With r²SCAN ΔSCF on r²SCAN+rVV10 geometries, we obtain for a surface Ir atom (bonded to 9 Ir, and to C and Al of the adsorbate; 1.1 Å below the adsorbate-free surface's top heavy atom) beside reacted AlMe2Cl (split into CH3AlCl (on Ir and O) and CH3 (on O)) on Ir(111) surface with a 1/4 ML (2×2) oxygen overlayer in fcc hollow sites (surface concentration Γ = 0.98 nm⁻²) (remark: its lab check passed, but had no case like this; other products may be lower) an Ir 4f7/2 core-electron binding energy (CEBE) from EF on a scale anchored to one measured line of 60.45 eV, a ΔEB(Ir 4f7/2) relative to the substrate line of -0.36 eV, an initial-state part of BE(Ir 4f7/2) − BE(substrate Ir 4f7/2) of -0.54 eV and a final-state component of the Ir 4f7/2 CLS (referenced to the substrate line) of 0.18 eV.